Calculated properties

formula & system & method & remark & stable charge state at the VBM of Si$_{0.75}$Ge$_{0.25}$ [e] & q (E$_F$ at Si$_{0.75}$Ge$_{0.25}$ CBM) [e] \\
\hline
interstitial H at the interface between SiO$_2$ and Si$_{0.75}$Ge$_{0.25}$(001) strained to the Si lattice & depth 8.3 Å in Si$_{0.75}$Ge$_{0.25}$ from interface 1, 1 Ge + 1 Si neighbours for q = +1, 1 Si for q = -1 & TASK & one site in one model; shallow levels aren't counted & 1 & -1 \\
Si dangling bond (backed by two Ge and one Si) with B in place of the Si near the interface of HfO2/SiO2 on Si0.75Ge0.25(001) strained to Si & interface 4: lower (001) face of Si$_{0.75}$Ge$_{0.25}$ abutting SiO$_2$, 0.6 Å into Si$_{0.75}$Ge$_{0.25}$ & hybrid DFT (HSE06) & one site in one model; shallow levels aren't counted & 0.00 & -1 \\
a Si vacancy near the interface of pseudomorphic Si0.75Ge0.25 on Si(001) & 7.6 Å into the Si0.75Ge0.25 from interface 1, at a site bonded to 1 Ge + 3 Si & DFT (r2SCAN) & one site in one model; shallow levels aren't counted & 0.00 & -2 \\